rhombohedral Ga5In2P3As4 (space group R3m, rhombohedral) by PET-OMat-S (machine-learned potential) → shear modulus (Hill average) 36.11 GPa, Young's modulus (Hill average) 90.36 GPa, elastic constant C11 113.3 GPa, elastic constant C12 36.71 GPa, elastic constant C13 29.32 GPa, elastic constant C33 127.1 GPa